Simulation summary

A-type La₂O₃, F_O–V_O complex, charge -3, spin 1, on the O site with 6 La at a mean 2.73 Å and the O site with 4 La at a mean 2.39 Å, about C1 symmetry, nucleus: La with 5 O at 2.35 to 3.01 Å and 1 F at 2.91 Å, with the most spin | DD-PBE0 on HSE06 geometries (remark: hardly checked against measurements for such a metal; the ground state is unsure; the orbital term is left out, and may be large; the isotropic part lacks core polarization) | isotropic HFCC for lanthanum-139 56.8 MHz | anisotropic ¹³⁹La hyperfine coupling constant b (A∥ = a + 2b) -3.90 MHz